DFT results

NpP (space group Fm-3m)
functional: r2SCAN meta-GGA
g(EF): 0.35 per eV per atom

ErAuPb (space group F-43m)
functional: r2SCAN meta-GGA
g(EF): 0.038 per eV per atom

TbRu3B2 (space group P6/mmm)
functional: r2SCAN meta-GGA
g(EF): 0.59 per eV per atom

KU₂Se₆ (space group Immm)
functional: r2SCAN+rVV10
g(EF): 0.12 per eV per atom